Simulation summary

monoclinic Ga₂In₂Se₂STe [Cm] was studied in LDA (remark: doubtful: it includes the strain energy of another functional's geometry), where its energy of mixing from In2Ga2Se3Te and In2Ga2S3Te in the Cm structure equals 9.283 meV/atom.